{"formula": "amorphous InGaZnO4 (cooled at 3 K/ps)", "case": "In atom (neighbours O at 2.11, 2.12, 2.22, 2.24 and 2.29 Å; nearest metal Zn at 3.00 Å; 4.64 Å from the defect) at an O vacancy (charge +1; the missing O was bonded to 1 In, 1 Ga and 2 Zn; nearest metals Ga at 1.9 Å, Zn at 2.0 Å, Zn at 2.3 Å, In at 2.5 Å and Zn at 3.0 Å)", "xc": "LAK on r²SCAN geometries", "remark": "a learned potential made the glass; this form is never the stable one in HSE06", "s-like net spin within the atom's PAW radius [electrons]": 0.006, "p-projected spin density integrated over the atomic PAW sphere [electrons]": 0.004, "d spin density integrated over the atom's PAW sphere [electrons]": 0.001}
{"formula": "amorphous Ga-Zn-O with Ga:Zn = 1:5", "case": "O atom (neighbours Ga at 1.84 Å (which has 3 O), Zn at 1.95 Å (4 O), Zn at 1.96 Å (4 O); 2.88 Å from the defect) at an O vacancy (charge +1; the missing O was bonded to 1 Ga and 2 Zn; nearest metals Ga at 1.8 Å, Zn at 2.0 Å, Zn at 2.7 Å, Zn at 2.8 Å and Zn at 2.8 Å)", "xc": "LAK on r²SCAN geometries", "remark": "a learned potential made the glass; this form is never the stable one in HSE06", "s-like net spin within the atom's PAW radius [electrons]": 0.005, "p-projected spin density integrated over the atomic PAW sphere [electrons]": 0.067}
{"formula": "amorphous In-Ga-O with In:Ga = 1:5", "case": "Ga atom (neighbours O at 1.81, 1.86 and 1.87 Å; nearest metal Ga at 2.69 Å; 1.21 Å from the defect) at an O vacancy (charge +1; the missing O was bonded to 3 Ga; nearest metals Ga at 1.2 Å, Ga at 1.8 Å, Ga at 3.3 Å, Ga at 3.6 Å and Ga at 3.6 Å)", "xc": "LAK on r²SCAN geometries", "remark": "a learned potential made the glass; this form is never the stable one in HSE06", "s-like net spin within the atom's PAW radius [electrons]": 0.059, "p-projected spin density integrated over the atomic PAW sphere [electrons]": 0.057, "d spin density integrated over the atom's PAW sphere [electrons]": 0.016}
{"formula": "amorphous InGaZnO_x (In/Ga/Zn molar ratio 1/3/6)", "case": "Ga atom (neighbours O at 1.84, 1.85 and 1.93 Å; nearest metal Zn at 2.97 Å; 1.85 Å from the defect) with the most spin in its sphere at an O vacancy (charge +1; the missing O was bonded to 2 Ga and 2 Zn; nearest metals Ga at 1.9 Å, Zn at 2.4 Å, Zn at 2.4 Å, Ga at 2.7 Å and Ga at 3.5 Å)", "xc": "HSE06 on r²SCAN geometries", "remark": "a learned potential made the glass; this form is never the stable one in HSE06", "s-like net spin within the atom's PAW radius [electrons]": 0.131, "p-projected spin density integrated over the atomic PAW sphere [electrons]": 0.115, "d spin density integrated over the atom's PAW sphere [electrons]": 0.007}
{"formula": "amorphous Ga-Zn-O with Ga:Zn = 1:1", "case": "Zn atom (neighbours O at 1.96, 1.96 and 1.99 Å; nearest metal Zn at 2.95 Å; 1.91 Å from the defect) with the most spin in its sphere at an O vacancy (charge +1; the missing O was bonded to 2 Ga and 1 Zn; nearest metals Zn at 1.9 Å, Ga at 2.1 Å, Ga at 2.3 Å, Ga at 3.2 Å and Zn at 3.2 Å)", "xc": "r2SCAN meta-GGA", "remark": "a learned potential made the glass; it may ionize in a larger cell; this form is never the stable one in HSE06", "s-like net spin within the atom's PAW radius [electrons]": 0.094, "p-projected spin density integrated over the atomic PAW sphere [electrons]": 0.056, "d spin density integrated over the atom's PAW sphere [electrons]": -0.006}
{"formula": "amorphous InGaZnO_x (In/Ga/Zn molar ratio 1/3/2)", "case": "O atom (neighbours Ga at 1.87 Å (which has 4 O), Zn at 1.97 Å (4 O), In at 2.08 Å (4 O), Zn at 2.37 Å (5 O); 5.29 Å from the defect) at an O vacancy holding one H (charge 0; as H on metal; the missing O was bonded to 2 Ga and 1 Zn; nearest metals Ga at 1.9 Å, Zn at 1.9 Å, Ga at 2.5 Å, Ga at 3.2 Å and In at 3.4 Å)", "xc": "LAK on r²SCAN geometries", "remark": "a learned potential made the glass; this form is never the stable one in HSE06", "s-like net spin within the atom's PAW radius [electrons]": 0.008, "p-projected spin density integrated over the atomic PAW sphere [electrons]": 0.072}
{"formula": "amorphous In-Zn-O with In:Zn = 1:1", "case": "H atom (neighbours Zn at 1.82 Å (which has 4 O), Zn at 1.82 Å (4 O); nearest O at 2.35 and 2.65 Å) at interstitial H (charge 0; as H on metal; nearest metals Zn at 1.8 Å, Zn at 1.8 Å, Zn at 2.9 Å, Zn at 3.1 Å and In at 3.6 Å)", "xc": "LAK on r²SCAN geometries", "remark": "a learned potential made the glass; this form is never the stable one in HSE06", "s-like net spin within the atom's PAW radius [electrons]": 0.185}
{"formula": "amorphous In-Ga-O with In:Ga = 2:1", "case": "O atom (neighbours In at 2.09 Å (which has 3 O), In at 2.12 Å (6 O), In at 2.14 Å (5 O); 2.69 Å from the defect) at an O vacancy (charge +1; the missing O was bonded to 3 In; nearest metals In at 1.9 Å, In at 2.1 Å, In at 2.3 Å, In at 3.4 Å and In at 3.4 Å)", "xc": "HSE06 on r²SCAN geometries", "remark": "a learned potential made the glass; this form is never the stable one in HSE06", "s-like net spin within the atom's PAW radius [electrons]": 0.007, "p-projected spin density integrated over the atomic PAW sphere [electrons]": 0.044}
{"formula": "amorphous InGaZnO_x (In/Ga/Zn molar ratio 1/2/1)", "case": "In atom (neighbours O at 2.09, 2.14, 2.14 and 2.14 Å; nearest metal Ga at 3.13 Å; 1.73 Å from the defect) with the most spin in its sphere at an O vacancy holding one H (charge 0; as H on metal; the missing O was bonded to 1 In and 2 Ga; nearest metals In at 1.7 Å, Ga at 1.8 Å, In at 2.7 Å, Ga at 2.8 Å and Ga at 3.3 Å)", "xc": "r2SCAN meta-GGA", "remark": "a learned potential made the glass; it may ionize in a larger cell; this form is never the stable one in HSE06", "s-like net spin within the atom's PAW radius [electrons]": 0.071, "p-projected spin density integrated over the atomic PAW sphere [electrons]": 0.051, "d spin density integrated over the atom's PAW sphere [electrons]": 0.008}
{"formula": "amorphous In-Zn-O with In:Zn = 1:5", "case": "In atom (neighbours O at 2.07, 2.07, 2.15 and 2.19 Å; H at 2.00 Å; nearest metal Zn at 3.03 Å; 2.0 Å from the defect) at an O vacancy holding one H (charge 0; as H on metal; the missing O was bonded to 2 In and 1 Zn; nearest metals In at 2.3 Å, Zn at 2.5 Å, Zn at 2.6 Å, In at 2.7 Å and In at 2.8 Å)", "xc": "r2SCAN meta-GGA", "remark": "a learned potential made the glass; the structure isn't a minimum in HSE06; this form is never the stable one in HSE06", "s-like net spin within the atom's PAW radius [electrons]": 0.001, "p-projected spin density integrated over the atomic PAW sphere [electrons]": 0.004, "d spin density integrated over the atom's PAW sphere [electrons]": 0.002}
{"formula": "amorphous InGaZnO_x (In/Ga/Zn molar ratio 3/1/2)", "case": "Ga atom (neighbours O at 1.83, 1.85 and 1.86 Å; nearest metal Ga at 3.10 Å; 1.73 Å from the defect) with the most spin in its sphere at an O vacancy (charge +1; the missing O was bonded to 2 In and 1 Ga; nearest metals Ga at 1.7 Å, In at 2.1 Å, In at 2.4 Å, Ga at 3.4 Å and Zn at 3.5 Å)", "xc": "HSE06 on r²SCAN geometries", "remark": "a learned potential made the glass; this form is never the stable one in HSE06", "s-like net spin within the atom's PAW radius [electrons]": 0.091, "p-projected spin density integrated over the atomic PAW sphere [electrons]": 0.095, "d spin density integrated over the atom's PAW sphere [electrons]": 0.008}
{"formula": "amorphous In-Ga oxide (In:Ga = 1:1)", "case": "Ga atom (neighbours O at 1.83, 1.84, 1.86 and 1.88 Å; nearest metal In at 2.99 Å; 5.71 Å from the defect) at interstitial H (charge 0; as a hydroxyl; nearest metals Ga at 2.4 Å, Ga at 2.6 Å, In at 2.7 Å, In at 2.8 Å and Ga at 2.8 Å)", "xc": "LAK on r²SCAN geometries", "remark": "a learned potential made the glass; this form is never the stable one in HSE06", "s-like net spin within the atom's PAW radius [electrons]": 0.002, "p-projected spin density integrated over the atomic PAW sphere [electrons]": 0.003, "d spin density integrated over the atom's PAW sphere [electrons]": 0.001}